First-principles data

According to ωB97M-V/SMD//B3LYP-D4, the aqueous cleavage of the Si-C bond of Si(OH)3-CH2SiH3 (a cluster model of SiC or SiCO) by NH2O⁻ (3 further explicit waters, etchant at 1 mol/L, associative path) (remark: this method missed its lab check; B3LYP-D4 and ωB97M-V disagree, so the saddle may be misplaced) has a gas-phase electronic part of the Gibbs energy barrier at 25 °C of 91.2 kJ/mol, a continuum solvation part of the Gibbs energy barrier at 25 °C of 31.4 kJ/mol, a zero-point part of the Gibbs energy barrier at 25 °C of -3.8 kJ/mol, a thermal enthalpy part of the Gibbs energy barrier at 25 °C of -2.3 kJ/mol and an entropic (-TΔS) part of the Gibbs energy barrier at 25 °C of 8.4 kJ/mol.

At the ωB97M-V/SMD//B3LYP-D4 level, the aqueous oxidation of the Ge-Si bond of GeH2(OH)-SiH3 (a cluster model of SiGe) by HO2⁻ (3 further explicit waters, etchant at 1 mol/L, multistep oxidation) (remark: this method missed its lab check; ωB97M-V's barriers for Ge and SiGe are far above those from measured etch rates) shows a gas-phase electronic part of the Gibbs energy barrier at 25 °C of -104.5 kJ/mol, a continuum solvation part of the Gibbs energy barrier at 25 °C of 77.1 kJ/mol, a zero-point part of the Gibbs energy barrier at 25 °C of 7.6 kJ/mol, a thermal enthalpy part of the Gibbs energy barrier at 25 °C of -1.4 kJ/mol and an entropic (-TΔS) part of the Gibbs energy barrier at 25 °C of 54.8 kJ/mol.